| Compound | Symmetry | System | Theory | Remark | Result |
|---|---|---|---|---|---|
| orthorhombic Pca2_1 Hf₀.₅Zr₀.₅O₂ with Al and Y on 6.25% and 6.25% of the cation sites and compensating V_O on 3.12% of the O sites | - | fully relaxed, one Hf₁₄Zr₁₄Al₂Y₂O₆₂ special quasirandom structure (SQS), single-domain, x_1 along the long axis and x_3 along P, with P referenced to fluorite | hybrid DFT (HSE06) | not checked against measurements | second-order elastic constant C11 304 GPa; second-order elastic constant C22 384 GPa; second-order elastic constant C33 382 GPa; second-order elastic constant C23 130 GPa; second-order elastic constant C13 106 GPa; second-order elastic constant C12 136 GPa |
| gas-phase ligand exchange WOCl4 + Al(N(CH3)2)3 → WO(N(CH3)2)Cl3 + Al(N(CH3)2)2Cl | - | - | ωB97X-D3(BJ) | - | entropy change of the reaction at 298 K and 1 bar 29.5 J/(mol K); change in zero-point energy on reaction 1.4 kJ/mol |
| parallel bilayer of PtS2 on H-MoTe2 sliding from AbA BcA to AbA CaB stacking | - | stacking notation starts at the bottom, capitals mark anions, common in-plane lattice imposed on the layers | r2SCAN+rVV10 | not checked against measurements | cell parameter a 3.532 Å; biaxial strain of the H-MoTe2 layer -0.13 %; biaxial strain ε applied to the PtS₂ layer 0.12 %; change in the electrostatic potential discontinuity, top-side minus bottom-side vacuum 180.6 mV; switchable 2D polarisation (half the magnitude of the change in vertical dipole per unit area) 0.799 pC/m; interlayer binding energy (in AbA BcA stacking) 21.52 meV/Å² |
| a-SiCN:H with 39 at.% H (modeled as Si₃₆N₂₂C₂₈H₅₄) | - | reaction Si-N + H2 → Si-H + H-N of one molecule with one Si-N bond, for a single Si–N bond of 1.73 Å chosen as representative, the attacked Si having 2 N and 2 C nearest neighbours and the leaving N having 1 H and 2 Si, at 121° and 123° to the bond | rev-vdW-DF2 on r2SCAN+rVV10 geometries | the same calculation in r2SCAN+rVV10 missed its lab check on reaction energies; the glass is a bond-switching model | energy of reaction from the separated gas molecule and glass, negative when energetically favored 1.12 eV |
| amorphous SiO₂ surface bearing 4.1 OH groups per nm² | - | MoO2Cl2 adsorbed on a full inhibitor layer of HCOOH (bound by HCOOH + OH* → CHO2* + H2O; 4.1 per nm²), less one molecule per cell,, supercell area 1.45 nm², p_gas = 10 Pa | transition-state theory on optB88-vdW//r2SCAN+rVV10 | not checked against measurements; one patch of a glass that a learned potential made; the slab has a lower form; with estimated vibrations | log10(equilibrium coverage) of the molecularly adsorbed species at 400 °C, as a fraction of sites and with reactions neglected -5.9 |
| the gas-phase reaction [WOCl4]2 → 2 WOCl4 | - | - | a collision-limit estimate on PBE0-D3(BJ) | not checked against measurements; at the collision or kT/h limit | log10 of an upper bound on the high-pressure rate constant in s⁻¹ at 200 °C 13.0 |
| Mo(110)/monoclinic HfO₂(010)/Mo(110) with an excess of 5.6 O atoms nm⁻² | - | Hf atom (bonded to 6 O at 2.02 to 2.19 Å and 1 Mo at 3.65 Å; 2.0 Å from the defect's centre; 3.1 Å into the monoclinic HfO2(010) from the electrode's outer plane) at an O vacancy (1.9 Å into the monoclinic HfO2(010) from the electrode's outer plane) in a stack | PBEsol ΔSCF on r2SCAN geometries | atoms' shifts narrowly missed their lab check; one small model of the interface; a final state screened by an electron from the metal, up to 1 eV under the poorly screened one; the oxide's binding energies are probably too high | ΔE_B(Hf 4f) relative to HfF₄ vapor (solid referred to the Fermi level, vapor to the vacuum level) -8.85 eV |
| stack of amorphous SiO2 on β-Ga2O3(-201) | - | at interface 2 | HISS | one small model of the interface; the same calculation in HSE06 missed its lab check | valence band offset (VBM of β-Ga2O3 less that of amorphous SiO2) 0.37 eV; conduction band offset (CBM of amorphous SiO2 less that of β-Ga2O3) 2.82 eV |
| Rb–Rh pair (neutral atoms, isolated) | - | lowest state found, impact parameter b = 0, vs. E_cm | scalar-relativistic MP2 | not checked against measurements; far from CCSD(T), as second order isn't enough | closest-approach distance at 1 eV 1.800 Å; closest-approach distance at 3 eV 1.721 Å; closest-approach distance at 10 eV 1.570 Å |
| amorphous InGaZnO₄ bearing 6.9 OH groups per square nanometer | - | surface Zn atom (bonded to 3 O, and to F of the adsorbate; 1.4 Å below the adsorbate-free surface's top heavy atom) beside reacted NF3 (split into FNO (with O from the slab, with no bond to the surface), F (on Ga and Zn) and F (on Ga)), θ = 0.86 nm⁻² | HSE06 ΔSCF on r2SCAN+rVV10 geometries | its lab check passed, but had no case like this; one small patch, and a learned potential made the glass; the surface is metastable, as it has a lower form; other products may be lower | XPS chemical shift of Zn 2p3/2 from the substrate component 0.81 eV |
| Si₀.₅Ge₀.₅(100) with all dimers as OH–Si–Ge–H, alternating in orientation along the row | - | Mo atom (bonded to 2 O and 2 Cl, and to O of the surface) of intact adsorbed MoO2Cl2, θ = 0.82 nm⁻² | r2SCAN+rVV10 | one random arrangement of the alloy; at best metastable, as a reacted form is lower | shortest Mo–O bond 1.67 Å; longest Mo–O bond length 1.69 Å; shortest Mo–Cl bond 2.29 Å; longest Mo–Cl bond length 2.30 Å; d(Mo–O_surf) 2.35 Å; perpendicular height above the outermost heavy atom of the adsorbate-free substrate 1.5 Å |
| amorphous In₂O₃ (a-In₂O₃) | - | In atom (bonded to 5 O; 3.99 Å from the defect) (the higher in coupling of 2 such) at an O vacancy (charge 0; the missing O was bonded to 4 In; nearest metals In at 2.0 Å, In at 2.0 Å, In at 2.4 Å, In at 2.7 Å and In at 4.0 Å) | HSE06 on r2SCAN geometries | such values missed their lab check, which had only other elements; a learned potential made the glass; it may ionize in a larger cell; the sign means little, as η is near 1 | ¹¹⁵In quadrupole coupling C_Q (eQV_zz/h) -170 MHz |
| Ca–Ba pair (neutral atoms, isolated) | - | lowest-energy electronic solution found, vs. two non-interacting atoms | scalar-relativistic r2SCAN | not checked against measurements | pair potential V(r) at r = 0.7 Å 631.0 eV; pair potential V(r) at r = 0.8 Å 405.9 eV; pair potential V(r) at r = 0.9 Å 274.0 eV; pair potential V(r) at r = 1 Å 188.8 eV; pair potential V(r) at r = 1.1 Å 128.8 eV; pair potential V(r) at r = 1.2 Å 88.83 eV |
| thermal atomic layer deposition of MoSi₂ from MoOCl₄ followed by SiH₃N(CH₃)₂ on the Si-terminated (112) surface of tetragonal MoSi₂ | - | doses: 10 Pa for 2 s then 100 Pa for 10 s, with 5 s purges | a mean-field microkinetic model on optB88-vdW//rev-vdW-DF2 (worse than guessing on published processes) | this model missed its lab check; some by-products' volatility is assumed; saturation is unsure, as dense layers rebuild the surface; no growth of MoSi2, with solid SiO2 favoured; that may be false, as this functional puts deposition too far uphill | net areal density of Mo atoms added per cycle at 400 °C 0.00 atoms/nm²; net areal density of Si atoms added per cycle at 400 °C 0.00 atoms/nm² |
| pristine Si(100) in the p(2×2) buckled-dimer reconstruction after an uptake of 6.8 HF nm⁻² | - | recoil ejection of F from the surface, F recoil perpendicular to and away from the surface, outermost site, 1 F–Si surface bond, cell area 1.18 nm², 0 K | PBEsol on r2SCAN geometries | the same calculation in r2SCAN missed its lab check on differences between elements' cohesive energies | E_removal (neutral F to infinite separation, unrelaxed) 7.03 eV |
| LaAg3Al2 | P6/mmm | r2SCAN structure | DFT (PBEsol) | - | average carrier speed at the Fermi level 5.38 ×10⁵ m/s |
| first intermediate in the aqueous cleavage of the Si-N bond of Si(OSi(OH)3)(OH)2-NHSiH3 (a cluster model of nitride with silica on it) by water | - | 3 further explicit waters, in pure water, associative path; at this point: adduct | ωB97M-V/SMD//B3LYP-D4 | - | Si–N(leaving group) Wiberg bond index 0.44; IAO charge on the central Si atom 1.87 e; leaving N atom charge (IAO) -0.93 e |
| pair of bare W(110) and, as its reference, amorphous SiO₂ with 4.1 OH/nm² | - | initial uptake of isopropoxodimethylaluminium after the inhibitor aniline (100 Pa; a layer with a one-molecule gap in each cell wherever it stays), precursor pressure at the surface 10 Pa | transition-state theory on optB88-vdW//r2SCAN+rVV10 (no better than guessing on published processes) | r2SCAN+rVV10 missed its lab check on sticking probabilities; first steps on ideal surfaces, not a film's selectivity; one patch of a glass that a learned potential made; the reference surface relaxed to a lower form; the slab has a lower form; this approach missed its lab check on selectivity; uptake on SiO2 may be too high; uptake on W(110) may be too high | base-10 logarithm of the uptake rate on W(110) relative to SiO₂ at 150 °C 0.0; base-10 logarithm of the uptake rate on W(110) relative to SiO₂ at 250 °C 0.0; base-10 logarithm of the uptake rate on W(110) relative to SiO₂ at 350 °C 0.0 |
| gas-phase dissociative electron attachment e⁻ + GeMe2I → GeMe2 + I⁻ | - | - | B2GP-PLYP-D3(BJ)//ωB97X-D3(BJ) | not checked against measurements; a structure keeps a stray imaginary mode | thermodynamic threshold (T = 0 K) -0.94 eV |
| a-InGaZnO (In:Ga:Zn = 1:1:2) | - | O atom (bonded to 1 Ga and 2 Zn; 3.30 Å from the defect) at an O vacancy holding one H (charge +1; as H on metal; the missing O was bonded to 1 In, 1 Ga and 2 Zn; nearest metals Zn at 1.9 Å, Zn at 1.9 Å, In at 2.3 Å, Ga at 2.9 Å and Ga at 3.6 Å) | DFT (r2SCAN) | not checked against measurements; a learned potential made the glass; without the cell's charged background, about 0.2 eV higher per unit of positive charge; with the core hole its sign may differ | initial-state O 1s binding energy relative to the average for oxygen in the defect-free film 0.06 eV; change in the atom's initial-state O 1s binding energy on introducing the defect -0.12 eV |
| La_Hf at the 180° domain wall on (010) in polar orthorhombic HfO₂ (space group Pca2_1) | - | locally Pbca wall with tetragonal-mode reversal but no polar-layer shift, moving with O going through the metal plane, one q = -1 defect per 106 Å² of wall, located at (0, 0, 0) in the non-polar parent cell | r2SCAN+rVV10 | not checked against measurements | E_b of the pristine domain wall (same wall area) 1.570 eV |
| an isolated pair of neutral C and As atoms | - | lowest electronic state found, classical scattering by the repulsive part of the potential, As striking C at rest, by laboratory energy | scalar-relativistic r2SCAN | not checked against measurements | S_n at 724 eV 392 eV Å²; S_n at 2171 eV 643 eV Å²; S_n at 7238 eV 991 eV Å²; S_n at 21713 eV 1250 eV Å² |
| a-InGaZnO (In:Ga:Zn = 3:1:1) | - | O atom (bonded to 3 In and 1 Ga; 3.09 Å from the defect) at an O vacancy (charge 0; the missing O was bonded to 2 In and 2 Zn; nearest metals In at 1.7 Å, Zn at 2.1 Å, In at 2.2 Å, Zn at 2.6 Å and Ga at 3.2 Å) | DFT (r2SCAN) | such values missed their lab check; a learned potential made the glass | oxygen-17 quadrupolar coupling C_Q 2.09 MHz; asymmetry parameter η of the electric field gradient tensor 0.50 |
| electron-impact dissociative attachment of InO₂ gas forming InO and O⁻ | - | - | ωB97M-V//ωB97X-D3(BJ) | not checked against measurements | thermodynamic threshold (T = 0 K) 0.77 eV |
| Si₂₇C₁₈O₄₅H₅₄ model of organosilicate glass (SiCOH) with a methyl-to-silicon ratio of 2:3 | - | one NH3 molecule, lowest-energy site in one cell, centered 2.44 Å from the nearest atom of the pristine glass, shortest H–H contact 2.39 Å | rev-vdW-DF2 on r2SCAN+rVV10 geometries | not checked against measurements; the glass is a bond-switching model | dissolution energy (referenced to the free gas, negative if favorable) -0.32 eV |
| monoclinic ZrO2 | P21/c | As on O's site, in its lowest form at each charge | DFT (r2SCAN) | not checked against measurements | lowest principal value of the force dipole tensor at defect charge q = -1, Fermi level at the top of the valence band (positive when it dilates the crystal) -1.6 eV; intermediate principal value of the elastic dipole tensor (positive = expansive) for charge state -1, Fermi level at the VBM 12.4 eV; highest principal component of the elastic dipole tensor, P_max (charge state -1, Fermi level at the valence band maximum, positive for expansion of the host) 28.0 eV |
| Al on In's site with added H near the interface of amorphous Al2O3 on bixbyite In2O3(001) | - | 1.1 Å into the bixbyite In2O3 from interface 1 | DFT (r2SCAN) | one site in one model; not checked against measurements | passivation energy (negative if exothermic) referenced to molecular H₂, for E_F at mid-gap in bixbyite In₂O₃ -2.10 eV |
| decomposition of surface-bound MoO(CH₃)Cl₂ to surface-bound MoO(CH₃)Cl and chlorine adatom on Mo(110) | - | - | harmonic transition-state theory on optB88-vdW//rev-vdW-DF2 | the same calculation in rev-vdW-DF2 missed its lab check on barriers | log10 of the reverse rate constant in s⁻¹ at 300 °C, per site at unit coverages 7.8 |
| gas-phase dissociative electron attachment e⁻ + α-terpinene → C9H13⁻ (SMILES C[CH]C1=CC=C(C)CC1) + CH3 | - | parent molecule: 1-isopropyl-4-methyl-1,3-cyclohexadiene | CCSD(T)//ωB97X-D3(BJ) | not checked against measurements | thermodynamic threshold (T = 0 K) 2.21 eV |
| decomposition of adsorbed SiI₂CH₂CHCH₂ to adsorbed CH₂CHCH₂ and adsorbed SiI₂ on Co/Si-terminated CoSi(100) | - | - | harmonic transition-state theory on rev-vdW-DF2 | this method missed its lab check on barriers; close to its periodic image, so may depend on the cell's size | log10 of the reverse rate constant in s⁻¹ at 300 °C, per site at unit coverages 3.1 |
| dissociative ionization of gas-phase CHF₂Cl by electron impact to give CHF₂⁺ + Cl + 2e⁻ | - | - | ωB97M-V//ωB97X-D3(BJ) | - | thermodynamic threshold (T = 0 K) 12.30 eV |
| Σ5 (670)/(9-20)[001] asymmetric tilt grain boundary in fcc Cu | - | - | PBEsol + Landauer transport | the same calculation in r2SCAN missed its lab check | specific resistance 0.194 fΩ m²; average electron reflection coefficient, incident from the (670) grain 19.6 %; average electron reflection coefficient, incident from the (92̄0) grain 17.0 %; area-normalized Landauer conductance 0.9433 ×10¹⁵ S/m² |